When Mg2BeCd3S6 in P3m1 is calculated with DFT (PBEsol), the Debye temperature from elastic constants is 257.5 K. When C₂CdTlZr₄ in P6̄m2 is calculated with DFT (PBEsol), the electronic density of states near the Fermi level (within about 0.2 eV) is 0.583 states/eV per atom. When BeZnSe2 in P1 is calculated with M06-SX, the computed bandgap energy is 3.66 eV. When uranium boron carbide (UBC) in Cmcm (ε_biax = +2.4% in the (001) plane, all other strains zero) is calculated with PET-OMat-S (machine-learned potential), the wavenumber of the lowest-lying optical phonon at the Brillouin zone centre (negative if imaginary) is 113.3 1/cm. When MnP-type palladium monosilicide (uniaxial strain ε = +1.5% along [010]) is calculated with mTASK, the electronic density of states near the Fermi level (within about 0.2 eV) is 0.201 states/eV per atom. We ran PBEsol+SOC on B₂Ga in P6/mmm and found that its electronic density of states near the Fermi level (within about 0.2 eV) is 0.156 states/eV per atom. When PdF3 in R-3c is calculated with DFT (PBEsol), the electronic density of states near the Fermi level (within about 0.2 eV) is 0.720 states/eV per atom. When Co₂Ge₂Hf in I4/mmm is calculated with DFT-LDA, the electronic density of states near the Fermi level (within about 0.2 eV) is 0.642 states/eV per atom. We ran HSE06 hybrid DFT on NbRhV₄ in F4̄3m (uniaxial strain ε = +3% along [001]) and found that its electronic density of states near the Fermi level (within about 0.2 eV) is 0.818 states/eV per atom, its E_strained − E_unstrained is 6.342 meV per atom and its uniaxial stress (+ tensile, − compressive) is 4.649 GPa. We ran rMS-RPBEl on NbO₈Ti₂V in P2/m (remark: doubtful: it includes the strain energy of another functional's geometry) and found that its heat of formation is -2.63 eV/atom. When ordered Mg₅N₂Se₀.₅S₁.₅ in P1 is calculated with SCAN, the m_h* (harmonic average over directions) is 0.484 m₀. When V5Se4 in I4/m (+2.25% biaxial strain in the (001) plane) is calculated with DFT (PBEsol), the V/N is 15.8 Å^3/atom. We ran SevenNet-0 (machine-learned potential) on KUF6 in R-3 and found that its wavenumber of the lowest-lying optical phonon at the Brillouin zone centre (negative if imaginary) is 49.84 1/cm. When Tl2CdPbS4 in P42/mcm is calculated with HSE06 hybrid DFT, the electronic density of states near the Fermi level (within about 0.4 eV) is 0.288 states/eV per atom. When AlIrRhTi in I4̄m2 (constrained to the TiIrRhGa lattice) is calculated with HSE06 hybrid DFT, the electronic density of states near the Fermi level (within about 0.2 eV) is 0.193 states/eV per atom and the mean Fermi velocity ⟨v_F⟩ is 8.561 10⁵ m/s. When ordered Ga₀.₂Al₀.₈P₀.₈As₀.₂ in R3m ([0001], [112̄0] shear strain component = +2.4%) is calculated with HSE06 hybrid DFT, the computed bandgap energy is 1.99 eV.